Calculated properties

GeSi₃C₃Sn (P3m1, trigonal) by LDA (remark: doubtful: it includes the strain energy of another functional's geometry) -> formation energy per atom 0.02 eV per atom